DFT results

DFT-LDA gives a free-standing 2D crystal of 1T-VS2 (4 layers thick) a DOS near EF (about ±0.2 eV) of 0.638 states/eV per atom.
DFT (PBE) predicts that a (001) slab of C11b NbSi2 (film thickness 4.1 Å) has a DOS near EF (about ±0.2 eV) of 0.742 states/eV per atom.
PBE+D3(BJ) predicts that a free-standing 2D crystal of TaNbS2Se2 [C2/m, #12] (2 layers thick) has a DOS near EF (about ±0.2 eV) of 0.512 states/eV per atom.
DFT-LDA gives a (010) slab of PtPdGeSi [P21/m, #11] (film thickness 3.6 Å) a DOS near EF (about ±0.2 eV) of 0.632 states/eV per atom.
DFT (PBE) predicts that a thin film exposing the (110) face of NiAl (film thickness ~8 Å) has a DOS near EF (about ±0.2 eV) of 0.532 states/eV per atom.
DFT (PBE) predicts that the (100) surface of Cu3Sn [Pmmn] (4.3 Å film) has a DOS near EF (about ±0.2 eV) of 0.539 states/eV per atom.
DFT (PBEsol) predicts that NbAs2 [C2/m] has a DOS near EF (about ±0.2 eV) of 0.094 states/eV per atom.
r2SCAN meta-GGA predicts that a (001) slab of rock salt ZrN (film thickness 15.9 Å) has a DOS near EF (about ±0.2 eV) of 0.316 states/eV per atom.
DFT (PBE) predicts that Ta3B4 [Immm, #71] has a DOS near EF (about ±0.2 eV) of 0.261 states/eV per atom.
DFT (PBEsol) predicts that a (001) slab of Ni3In2Bi2 [C2/m, #12] (film thickness 5.1 Å) has a DOS near EF (about ±0.2 eV) of 0.782 states/eV per atom.
PW91 gives RuO2 [I41/amd, #141] a DOS near EF (about ±0.2 eV) of 0.683 states/eV per atom.
DFT (PBEsol) predicts that rock-salt SnAs [Fm-3m] (remark: doubtful) has a DOS near EF (about ±0.2 eV) of 0.333 states/eV per atom.
r2SCAN meta-GGA predicts that rock-salt TiC [Fm-3m] has a DOS near EF (about ±0.2 eV) of 0.127 states/eV per atom.
DFT (PBEsol) predicts that a (001) slab of MnP-type RhGe (film thickness 12.9 Å) has a DOS near EF (about ±0.2 eV) of 0.433 states/eV per atom.
rev-vdW-DF2 gives a free-standing 2D crystal of MoSn2S6 [C2/m, #12] (2 layers thick) a DOS near EF (about ±0.2 eV) of 0.259 states/eV per atom and a maximum site-projected spin moment of 0.000 μ_B.
DFT (PBEsol) predicts that a (11-20) slab of NiAs-type CrSb (film thickness 7.9 Å) has a DOS near EF (about ±0.2 eV) of 0.613 states/eV per atom, a spin polarisation near the Fermi level of 50.07 % and a maximum site-projected spin moment of 3.242 μ_B.